Calculated properties

compound	space group	system	functional	remark	formation energy with Fermi level at valence band top (charge +1) [eV]	formation energy with Fermi level at valence band top (charge 0) [eV]	formation energy with Fermi level at valence band top (charge -1) [eV]	formation energy with Fermi level in mid gap [eV]
alpha-beryllium monoxide	-	Be-site B, optimal growth conditions for doping, B at -0.18 eV and Be at -1.75 eV on a chemical-potential scale where the pure elements are 0	r2SCAN with HSE06 band edges	not checked against measurements	-3.91	4.18	11.14	0.87
alpha-quartz SiO2	P3221	interstitial H, in the growth that favours it most, with chemical potentials relative to the elements of -0.71 eV for H	r2SCAN with HSE06 band edges	not checked against measurements	-2.13	3.27	8.07	1.77